| Compound | Symmetry | Functional | Density (RPA) [g/cm^3] |
|---|---|---|---|
| H3NiTa2 | Cc, no. 9 | derived from the RPA on the volume (on r2SCAN's orbitals) | 13.34 |